Calculations on CNH2* → NH2* + C* on Co/Si-terminated CoSi(100) with r2SCAN+rVV10//rev-vdW-DF2 (remark: the same calculation in rev-vdW-DF2 missed its lab check; the slab's lower magnetic state isn't used) yield an Ea from the adsorbed reactant of 1.36 eV.
With r2SCAN+rVV10//rev-vdW-DF2, we obtain for BH2Cl* on Rh(111) (remark: the same calculation in rev-vdW-DF2 missed its lab check; some starts fell apart, so it may be short-lived; the slab's lower magnetic state isn't used) an adsorption energy E_ads (negative = bound) of -2.69 eV and a formation energy E_f with respect to gaseous BH3, HCl and H2 of -3.63 eV.